In_Al near the a-Al$_{2}$O$_{3}$/a-InGa$_{3}$Zn$_{2}$O$_{8}$ interface (at a depth of 0.0 Å in amorphous InGa$_{3}$Zn$_{2}$O$_{8}$ from interface 2, 4-fold coordinated by O) was studied in HISS (remark: one site in one model; involves a charge at which the stack's own anions bond to each other; not converged with the cell's size; the same calculation in HSE06 missed its lab check), where its thermodynamic transition level ε(+2/0) relative to the valence band maximum of amorphous InGa$_{3}$Zn$_{2}$O$_{8}$ equals 1.59 eV.